Calculated properties

compound & functional & remark & result \\
\hline
cubic Hg$_3$S$_2$Cl$_2$ (100)/anti-Ruddlesden-Popper Ca$_4$P$_2$O (001) interface & r2SCAN+rVV10 & - & work of separation 1.48 J/m²; shortest distance across 2.43 Å; interface dipole 2.20 eV \\
CuAl2-type FeSn$_2$ (110)/hexagonal Hf (0001) interface & r2SCAN+rVV10 & - & work of separation 3.21 J/m²; shortest distance across 2.82 Å; contact potential -0.314 eV \\
tetragonal PbTiO$_3$ (100)/rhombohedral BaTiO$_3$ (11$\bar{2}$0) interface & r2SCAN+rVV10 & - & work of separation 1.28 J/m²; shortest distance across 1.90 Å; interface dipole 0.516 eV \\
cubic PbSe (110)/orthorhombic Ta$_3$N$_5$ (001) interface & r2SCAN+rVV10 & - & work of separation 1.01 J/m²; shortest distance across 2.39 Å; interface dipole 0.102 eV \\
B2 TbMg (100)/δ-NbN (100) interface & r2SCAN+rVV10 & - & work of separation 2.27 J/m²; shortest distance across 2.29 Å; contact potential -0.319 eV \\
Fm-3m Au(100) on Fm-3m SnTe(100) & r2SCAN+rVV10 & this method failed a lab check: work of separation & work of separation 1.25 J/m² \\
Pmc21 AlGaN2(100) [wurtzite (11-20)] on Pnma K2SO4(001), fit 2 & r2SCAN+rVV10 & - & work of separation 0.614 J/m²; shortest distance across 1.92 Å; interface dipole 2.18 eV \\
cubic CaO (100)/hexagonal AlN (10$\bar{1}$0) interface & r2SCAN+rVV10 & - & work of separation 1.33 J/m²; shortest distance across 1.91 Å; interface dipole -2.60 eV \\
In(101) on W-ended WC(0001) (tungsten carbide structure) & r2SCAN+rVV10 & - & work of separation 2.85 J/m²; work of adhesion (at most twice the metal's surface energy) 1.03 J/m²; contact angle 0 degrees; spacing 2.44 Å \\
Pm-3m RuAl(100) on Pnma TiB(101), fit 4 & r2SCAN+rVV10 & - & work of separation 6.63 J/m²; shortest distance across 2.31 Å; contact potential 1.02 eV \\
hexagonal Sm (0001)/L12 CuAu$_3$ (111) interface & r2SCAN+rVV10 & - & work of separation 3.19 J/m²; shortest distance across 2.86 Å; contact potential -1.85 eV \\
orthorhombic W$_2$C (101)/tetragonal ZrO$_2$ (101) interface & r2SCAN+rVV10 & this method failed a lab check: work of separation & work of separation 2.00 J/m² \\
trigonal TiSe$_2$ (0001)/cubic ZrRu (111) interface & r2SCAN+rVV10 & - & work of separation 2.30 J/m²; shortest distance across 2.43 Å; contact potential 1.35 eV \\
tetragonal SrGa$_4$ (103)/cubic Nb$_3$Pt (110) interface & r2SCAN+rVV10 & - & work of separation 3.25 J/m²; shortest distance across 2.55 Å; contact potential -0.129 eV \\
rock-salt NdTe (100)/hexagonal WS$_2$ (0001) interface & r2SCAN+rVV10 & this method failed a lab check: work of separation & work of separation 0.471 J/m² \\
Cmcm YBO3(100) on P42/mnm TiO2(110) & r2SCAN+rVV10 & - & work of separation 1.34 J/m²; shortest distance across 1.83 Å; interface dipole -1.25 eV \\